Calculated properties

Calculations on tetragonal LaAuInGe2 [I-4m2] with r2SCAN-L (remark: doubtful: it includes the strain energy of another functional's geometry) yield a formation energy of -0.4 eV/atom.
Calculations on orthorhombic SrCuO2 ((010)-plane biaxial strain: -2%) with PBEsol+DMFT yield a largest lasting moment of a d shell in the paramagnet of 0.794 μB and a largest instantaneous moment of a d shell of 0.921 μB.